C₁₄H₁₇N₃O₄S [#2]; r²SCAN+rVV10; closest C–S contact distance: 1.70 Å
Fe5Pt [P4/mmm]; r²SCAN; nearest-neighbour spacing d(Fe–Fe): 2.47 Å; closest Fe–Pt contact distance: 2.64 Å
La6P2TeS3 [C2/m]; r²SCAN+rVV10; closest La–S contact distance: 2.89 Å; closest La–P contact distance: 2.97 Å; closest La–Te contact distance: 3.16 Å
BaMgZn₂In₂ [#164]; r²SCAN; closest Zn–In contact distance: 2.69 Å; closest Mg–Zn contact distance: 3.08 Å; closest Ba–In contact distance: 3.62 Å
LaMnGe₃ [#107]; r²SCAN; closest Mn–Ge contact distance: 2.40 Å; closest La–Ge contact distance: 3.25 Å
Ca₂Cu₃O₄Br₂ [#139]; r²SCAN; closest Cu–O contact distance: 1.91 Å; closest Ca–O contact distance: 2.45 Å; closest Ca–Br contact distance: 3.13 Å
SrCu₂SiSe₄ [#23]; r²SCAN; closest Si–Se contact distance: 2.29 Å; closest Cu–Se contact distance: 2.33 Å; closest Sr–Se contact distance: 3.28 Å
MgNi14Cu [Amm2]; r²SCAN; nearest-neighbour spacing d(Ni–Ni): 2.44 Å; closest Ni–Cu contact distance: 2.47 Å; closest Mg–Cu contact distance: 2.48 Å
BiCrO4Cl [C2/m]; r²SCAN; closest Cr–O contact distance: 1.60 Å; closest Bi–O contact distance: 2.31 Å; closest Bi–Cl contact distance: 2.65 Å
Sr₂Pt₄Zn₃Sb [#115]; r²SCAN; closest Pt–Zn contact distance: 2.52 Å; closest Pt–Sb contact distance: 2.62 Å; closest Sr–Pt contact distance: 3.31 Å
C13H13ClN2O2 [P21]; r²SCAN+rVV10; closest H–N contact distance: 1.02 Å; closest C–H contact distance: 1.08 Å; closest C–O contact distance: 1.26 Å; closest C–N contact distance: 1.33 Å; nearest-neighbour spacing d(C–C): 1.36 Å; closest C–Cl contact distance: 1.74 Å
Sc₂ZrC₂ [#166]; r²SCAN; closest Sc–C contact distance: 2.24 Å; closest Zr–C contact distance: 2.38 Å
BiGaSe [#156]; r²SCAN+rVV10; closest Ga–Se contact distance: 2.43 Å; closest Bi–Ga contact distance: 2.71 Å
Bi2HfF11 [Ibam]; r²SCAN; closest Hf–F contact distance: 2.08 Å; closest Bi–F contact distance: 2.11 Å
C₄H₁₄Br₄N₂Sn [#14]; r²SCAN+rVV10; closest N–H contact distance: 1.03 Å; closest H–C contact distance: 1.09 Å; closest N–Sn contact distance: 2.26 Å; closest H–Br contact distance: 2.49 Å; closest Sn–Br contact distance: 2.60 Å
ordered Zr₀.₅Ti₀.₅S₂ [#164]; r²SCAN+rVV10; closest Ti–S contact distance: 2.45 Å; closest Zr–S contact distance: 2.54 Å
Y₃Ga₃Al₂ [#63]; r²SCAN; closest Ga–Al contact distance: 2.58 Å; closest Y–Ga contact distance: 3.03 Å
cubic Laves phase TmIr₂; r²SCAN; nearest-neighbour spacing d(Ir–Ir): 2.64 Å; closest Tm–Ir contact distance: 3.10 Å
Rh2SbTe3 [Pm]; r²SCAN; closest Rh–Te contact distance: 2.64 Å; closest Rh–Sb contact distance: 2.65 Å
GaCrTe3 [Pnma]; r²SCAN+rVV10; closest Ga–Te contact distance: 2.58 Å; closest Cr–Te contact distance: 2.75 Å
Ir₃Ga [#139]; r²SCAN; closest Ir–Ga contact distance: 2.70 Å; nearest-neighbour spacing d(Ir–Ir): 2.70 Å
ScPSe₄ [#12]; r²SCAN+rVV10; closest P–Se contact distance: 2.18 Å; closest Sc–Se contact distance: 2.65 Å
Co₄PdS₈ [#12]; r²SCAN; closest Co–S contact distance: 2.18 Å; closest Pd–S contact distance: 2.43 Å
YMgCo4 [F-43m]; r²SCAN; nearest-neighbour spacing d(Co–Co): 2.48 Å; closest Mg–Co contact distance: 2.91 Å; closest Y–Co contact distance: 2.91 Å